Calculated properties

| formula | system | method | remark | result |
|---|---|---|---|---|
| gas-phase reaction SiF3(SMe) → SiF3 + SMe | - | CCSD(T)//PBE0-D3(BJ) | not checked against measurements | bond dissociation enthalpy, ΔH_298 387.6 kJ/mol |
| gas-phase reaction Zn(vinyl)2 → Zn(vinyl) + vinyl | - | ωB97M-V//PBE0-D3(BJ) | not checked against measurements | bond dissociation enthalpy, ΔH_298 343.1 kJ/mol; free energy change ΔG for the reaction at 298 K, 1 bar 293 kJ/mol; free energy change ΔG for the reaction at 500 K, 1 bar 257 kJ/mol; free energy change ΔG for the reaction at 700 K, 1 bar 221 kJ/mol |
| gas-phase reaction Si(NMe2)3(OCH2CF3) → Si(NMe2)3 + OCH2CF3 | - | ωB97M-V//PBE0-D3(BJ) | not checked against measurements | bond dissociation enthalpy, ΔH_298 525.5 kJ/mol; free energy change ΔG for the reaction at 298 K, 1 bar 460 kJ/mol; free energy change ΔG for the reaction at 500 K, 1 bar 414 kJ/mol; free energy change ΔG for the reaction at 700 K, 1 bar 368 kJ/mol |
| the gas-phase reaction LaCp3(NCMe) → LaCp3 + MeCN | NCMe: acetonitrile | CCSD(T)//PBE0-D3(BJ) | not checked against measurements | bond dissociation enthalpy, ΔH_298 67.5 kJ/mol |
| gas-phase reaction BI2 → BI + I | - | PBE0-D3(BJ) | not checked against measurements | bond dissociation enthalpy, ΔH_298 236.4 kJ/mol; reaction entropy ΔSr (298 K, 1 bar) 105 J/(mol K) |
| the gas-phase reaction Hf(tBu)4 → Hf(tBu)3 + tBu | - | ωB97M(2)//PBE0-D3(BJ) | not checked against measurements; the functionals disagree widely | bond dissociation enthalpy, ΔH_298 303.6 kJ/mol |
| gas-phase reaction Ni(CO)3(NMe3) → Ni(CO)2(NMe3) + CO | - | CCSD(T)//PBE0-D3(BJ) | the program warned about an electronic state | bond dissociation enthalpy, ΔH_298 120.6 kJ/mol |
| gas-phase reaction Ti(NH2)(OMe)3 → Ti(NH2)(OMe)2 + OMe | - | r2SCAN-D4//PBE0-D3(BJ) | not checked against measurements | bond dissociation enthalpy, ΔH_298 394.7 kJ/mol |
| gas-phase reaction NbCl4Br → NbCl4 + Br | - | CCSD(T)//PBE0-D3(BJ) | not checked against measurements | bond dissociation enthalpy, ΔH_298 215.1 kJ/mol |
| gas-phase reaction In(NH2)2(NMe2) → In(NH2)2 + NMe2 | - | PBE0-D3(BJ) | not checked against measurements | bond dissociation enthalpy, ΔH_298 221.1 kJ/mol; reaction entropy ΔSr (298 K, 1 bar) 178 J/(mol K) |
| the gas-phase reaction WF5(OH) → WF5 + OH | - | r2SCAN-D4//PBE0-D3(BJ) | not checked against measurements | bond dissociation enthalpy, ΔH_298 426.9 kJ/mol |
| gas-phase reaction B(tBu)3 → B(tBu)2 + tBu | - | PBE0-D3(BJ) | not checked against measurements | bond dissociation enthalpy, ΔH_298 285.5 kJ/mol; reaction entropy ΔSr (298 K, 1 bar) 238 J/(mol K) |
| gas-phase reaction V(vinyl)Cl3 → VCl3 + vinyl | - | CCSD(T)//PBE0-D3(BJ) | not checked against measurements; the program warned about an electronic state | bond dissociation enthalpy, ΔH_298 232.8 kJ/mol |
| gas-phase reaction SiMe3(StBu) → SiMe3 + StBu | - | ωB97M-V//PBE0-D3(BJ) | not checked against measurements | bond dissociation enthalpy, ΔH_298 381.1 kJ/mol; free energy change ΔG for the reaction at 298 K, 1 bar 327 kJ/mol; free energy change ΔG for the reaction at 500 K, 1 bar 288 kJ/mol; free energy change ΔG for the reaction at 700 K, 1 bar 250 kJ/mol |
| gas-phase reaction ZnH(CF3) → ZnH + CF3 | - | r2SCAN-D4//PBE0-D3(BJ) | the same calculation in ωB97M-V missed its lab check | bond dissociation enthalpy, ΔH_298 284.0 kJ/mol |
| the gas-phase reaction SnHEt3 → SnEt3 + H | - | r2SCAN-D4//PBE0-D3(BJ) | - | bond dissociation enthalpy, ΔH_298 302.7 kJ/mol |
| gas-phase reaction Pb(OEt)2 → Pb(OEt) + OEt | - | ωB97M(2)//PBE0-D3(BJ) | not checked against measurements | bond dissociation enthalpy, ΔH_298 278.6 kJ/mol |
| gas-phase reaction GeMe2(NMe2)2 → GeMe(NMe2)2 + Me | - | ωB97M-V//PBE0-D3(BJ) | - | bond dissociation enthalpy, ΔH_298 324.8 kJ/mol; free energy change ΔG for the reaction at 298 K, 1 bar 275 kJ/mol; free energy change ΔG for the reaction at 500 K, 1 bar 239 kJ/mol; free energy change ΔG for the reaction at 700 K, 1 bar 204 kJ/mol |
| gas-phase reaction MoEtCl5 → MoCl5 + Et | - | ωB97M(2)//PBE0-D3(BJ) | - | bond dissociation enthalpy, ΔH_298 67.2 kJ/mol |
| gas-phase reaction Mn(tfac)2 → Mn(tfac) + tfac | tfac: trifluoroacetylacetonato | PBE0-D3(BJ) | not checked against measurements | bond dissociation enthalpy, ΔH_298 443.7 kJ/mol; reaction entropy ΔSr (298 K, 1 bar) 203 J/(mol K) |
| gas-phase reaction PtCpMe3 → PtMe3 + Cp | - | PBE0-D3(BJ) | not checked against measurements | bond dissociation enthalpy, ΔH_298 296.9 kJ/mol; reaction entropy ΔSr (298 K, 1 bar) 215 J/(mol K) |
| gas-phase reaction GaH3(AsH3) → GaH3 + AsH3 | - | CCSD(T)//PBE0-D3(BJ) | - | bond dissociation enthalpy, ΔH_298 37.2 kJ/mol |
| gas-phase reaction InH2(OEt) → InH(OEt) + H | - | ωB97M(2)//PBE0-D3(BJ) | not checked against measurements | bond dissociation enthalpy, ΔH_298 292.7 kJ/mol |
| gas-phase reaction Mn(Me-amd)2 → Mn(Me-amd) + Me-amd | Me-amd: N,N'-dimethylacetamidinato | ωB97M(2)//PBE0-D3(BJ) | not checked against measurements | bond dissociation enthalpy, ΔH_298 378.7 kJ/mol |